{"compound": "Ni5V (100)", "space_group": "Cmmm", "system": "5.2 Å slab", "method": "r2SCAN+rVV10", "surface energy per unit area [J/m^2]": 3.1}